DFT results

Sn5Se6 (10-1) surface in C2/m, top layer Sn5Se6, then Sn5Se6 by r2SCAN+rVV10 → vacuum work function 4.67 eV
Sr4Se3S in P4/mmm, Se(S), in the growth limit that most favours this defect by r2SCAN+rVV10 with HSE06 band edges → E_f(q = 0, EF = E_VBM) -0.09 eV
CuAs2O6 (110) surface in C2/c, top layer O (out of AsO), then As (out of AsO) and 2 O by r2SCAN → local magnetic moment of the topmost Cu atoms 0.69 μ_B
In0.625Ga0.375Se in P6_3/mmc, disordered solid solution by r2SCAN+rVV10 → mean atomic volume 27.7 A^3/atom
cubic Dy2O3, Ga(Dy), Wyckoff position 8a (0, 0, 0) by r2SCAN with HSE06 band edges → free-to-bound emission linewidth at 300 K (hole capture in charge state -2) 0.68 eV
YCo12B6 in R-3m, (10-11) surface, ending in half a plane of Y over 2 Co by r2SCAN → half the trace of the surface stress tensor (tensile positive) 1.4 N/m
CuInW2O8 in C2/c, Sn(In) by r2SCAN with HSE06 band edges (remark: further charges may be stable) → (+/-) defect level above the top of the valence band 1.18 eV, (+/-) defect level below the bottom of the conduction band 0.51 eV
wurtzite-stannite Ag2HgSnSe4, La(Hg), in the growth limit that most favours this defect by r2SCAN+rVV10 with HSE06 band edges → E_f(q = +1, EF = E_VBM) 0.72 eV, E_f(q = 0, EF = E_VBM) 1.14 eV
YSi3 in I4/mmm, (110) surface, ending in Si over Si and Y and, on the other side, ending in YSi2 over Si by r2SCAN → surface energy γ̄ (mean of top and bottom surfaces) 1.02 J m⁻², mean direction-averaged surface stress (tensile positive) 1.7 N/m
Sb4O6I in C2/m by r2SCAN+rVV10 → calculated monolayer band gap 0.00 eV
tetragonal LiBO2, Gd(Li) by r2SCAN with HSE06 band edges (remark: 4f levels left out) → (2+/0) defect level above the top of the valence band 6.36 eV, (2+/0) defect level below the bottom of the conduction band 2.85 eV, (0/-) defect level above the top of the valence band 7.70 eV, (0/-) defect level below the bottom of the conduction band 1.52 eV, (-/2-) defect level above the top of the valence band 8.24 eV, (-/2-) defect level below the bottom of the conduction band 0.97 eV
Ca9Sn3O2 (0001) surface in P-3m1, top layer Ca3Sn, then O, Ca3Sn and O by r2SCAN → half the trace of the surface stress tensor (tensile positive) 0.6 N/m
Ta2VSe6 in C2/m by HSE06 → calculated monolayer band gap 0.64 eV
CaMnSn in P4/nmm, (100) surface, ending in half a plane of CaMnSn over CaMnSn by r2SCAN → vacuum work function 3.73 eV
Hf2Zr2C3 (001) surface in C2/m, top layer Hf, then C by r2SCAN → half the trace of the surface stress tensor (tensile positive) 1.4 N/m
Co0.5Ir1.5Al9 in P21/c, random alloy by r2SCAN → mixing enthalpy 3.7 meV/atom, Ω (regular solution model) 0.110 eV per shared site, volumetric mass density 5.37 g/cm^3, relative volume deviation from Vegard's law 0.1 %